Calculated properties

r2SCAN+rVV10 predicts that HgK2GeTe4 (I-42m) has an energy of the cheapest swap of two unlike atoms of 0.50 eV.
HSE06 predicts that Al3AgP2Te2 (P-4m2) has a calculated least direct gap of 1.47 eV and a calculated band gap with spin-orbit coupling of 1.21 eV.
HSE06 predicts that NaRhSe2 (P-3m1) has a calculated band gap of 1.58 eV.
PBEsol gives V6Si5 (Ibam) a magnetic moment of 0.00 μB per atom.
r2SCAN gives the (10-11) facet of Zr2SbP (P6_3/mmc) a surface energy of 1.44 J/m².
r2SCAN+rVV10 gives Sr5Nb4O15 (P-3m1) a formation energy of -3.26 eV per atom.
HSE06 gives In2Ag2Te3S (C2) a calculated band gap of 1.02 eV.
r2SCAN predicts that InBiSe3 (R3m) has a formation energy of -0.55 eV per atom.
r2SCAN gives Sn12HfSr3O16 (P1) a magnetic moment of 0.00 μB per atom.
r2SCAN+rVV10 gives Pd5S2 (C2/c) a magnetic moment of 0.00 μB per atom.
RPA, on RPBE's structures gives the (001) surface of Nb5Si3 (I4/mcm) (sites: 1) an adsorption energy of H in the RPA of -0.92 eV.
r2SCAN, against HSE06's band edges predicts that Mn replacing Al in AlGa3P4 (I-42m) has a defect's donor level, below the conduction-band bottom of 1.99 eV, a defect's acceptor level, above the valence-band top of 0.76 eV and a defect's deepest level, from the nearer band edge of 0.76 eV.
r2SCANh gives Ti7Zn16PbO32 (C2) a volume of 10.9 Å³ per atom.
r2SCAN+rVV10 gives Cu2AgAsTe4 (I-4) a formation energy of 0.00 eV per atom.
r2SCAN predicts that the (101) surface of Pd5Sn2 (Pnma) has a work function of 4.42 eV.
PBEsol gives Ni4La3P4O2 (I4/mmm) a density of 6.58 g/cm³, an energy above competing phases of 10 meV/atom and a states at Fermi level of 0.40 per eV per atom.